First-principles data

When Al7Mo6 in R-3m, #166 (+1.6% uniaxial strain along [11-20], other dimensions held) is calculated with DFT (PBEsol), the average DOS within approximately ±0.4 eV of the Fermi level is 0.573 states/eV per atom, the E_strained − E_unstrained is 3.587 meV/atom and the uniaxial stress (tension positive) is 4.978 GPa.